Calculated properties

1. WRu5, thin (10-10)-oriented layer, ~8 Å slab cut parallel to {11-20} of the hexagonal parent structure, with Cu occupying the outermost Ru sites: DFT-LDA work function Φ 5.16 eV
2. In2Sn7 in P-31m, No. 162: HSEsol electronic density of states near the Fermi level (within about 0.2 eV) 0.408 states/eV per atom
3. BaAg2BSe4 in I-42m, No. 121, neutral Ag monovacancy, vs. pure elements, 32 atoms/cell: r2SCAN+rVV10 defect formation enthalpy ΔHf 0.83 eV
4. Cs2InBiI6 in R-3, No. 148, (10-10)-oriented surface, 7.7 Å thick film: GGA-PBEsol CBM depth below vacuum 4.00 eV
5. Rb2CaZn2S4 in C2/m, No. 12, neutral interstitial Rb, vs. pure elements, 36 atoms/cell: PET-OMat-S (machine-learned potential) defect formation enthalpy ΔHf 1.27 eV
6. Nb2WMo4 in R3m, No. 160, Mo-site Mn (next to 4 Mo and 4 Nb), sublattice concentration 1/16: r²SCAN length of lattice vector a 4.500 Å, unit-cell parameter c 19.28 Å, average nearest-neighbor distance at the 8-coordinate dopant site 2.719 Å, ΔV/V (per-atom volumes) -0.948 %
7. Pd3Au4AgSn8 in P-3m1, No. 164, Sn-site Sb (site 4 of 4), sublattice concentration 1/24: r²SCAN electronic density of states near the Fermi level (within about 0.4 eV) 0.340 states/eV per atom
8. Cd5S3SeTe in Imm2, (100) surface, 8.5 Å film: HSE surface formation energy 0.31 J/m^2
9. Hf2Ge in I4/mcm, No. 140, Ge-site Fe, sublattice concentration 1/8: r2SCAN+rVV10 substitution energy 3.08 eV
10. UHg2 in P6/mmm, No. 191, (11-20)-oriented surface, 7.6 Å thick film: DFT-LDA work function Φ 4.23 eV
11. CsReCl6 in R-3, No. 148: r²SCAN total magnetic moment per atom 0.25 μ_B/atom
12. CaMgGa2 in Fm-3m, No. 225: PET-OMAD-S (machine-learned potential) (remark: without LO-TO splitting) ω_max(Γ) 210 cm^-1